DFT results

| Crystal | Space group | Functional | Result |
|---|---|---|---|
| ZnC4O4·2H2O | C2/c | r2SCAN+rVV10 | work of adhesion to Ag(111) (r2SCAN+rVV10) 0.36 J/m² |
| Ca2O2F2 | C2/m | r2SCAN+rVV10 | work of adhesion to Ag(111) (r2SCAN+rVV10) 0.41 J/m²; r2SCAN+rVV10 interfacial energy with Ag(111) 1.33 J/m²; ratio of work of adhesion to work of cohesion for the interface with Ag(111) (DFT, r2SCAN+rVV10) 0.18 |
| CaC2S2O6F6 | R-3 | r2SCAN+rVV10 | work of adhesion to Ag(111) (r2SCAN+rVV10) 0.19 J/m² |
| RbYSe2O6 | Pnma | r2SCAN+rVV10 | work of adhesion to Ag(111) (r2SCAN+rVV10) 0.43 J/m² |
| theta-Al2O3 | - | r2SCAN+rVV10 | work of adhesion to Ag(111) (r2SCAN+rVV10) 0.53 J/m²; r2SCAN+rVV10 interfacial energy with Ag(111) 1.64 J/m²; ratio of work of adhesion to work of cohesion for the interface with Ag(111) (DFT, r2SCAN+rVV10) 0.23 |
| Sr4OS3 | Pmn2_1 | r2SCAN+rVV10 | work of adhesion to Ag(111) (r2SCAN+rVV10) 0.81 J/m²; r2SCAN+rVV10 interfacial energy with Ag(111) 0.88 J/m²; ratio of work of adhesion to work of cohesion for the interface with Ag(111) (DFT, r2SCAN+rVV10) 0.34 |
| BaTiOF4 | Pbcm | r2SCAN+rVV10 | work of adhesion to Ag(111) (r2SCAN+rVV10) 0.46 J/m²; r2SCAN+rVV10 interfacial energy with Ag(111) 1.22 J/m²; ratio of work of adhesion to work of cohesion for the interface with Ag(111) (DFT, r2SCAN+rVV10) 0.20 |
| Nb2Ti2BaO6 | P4/mmm | r2SCAN+rVV10 | work of adhesion to Ag(111) (r2SCAN+rVV10) 0.95 J/m²; ratio of work of adhesion to work of cohesion for the interface with Ag(111) (DFT, r2SCAN+rVV10) 0.40 |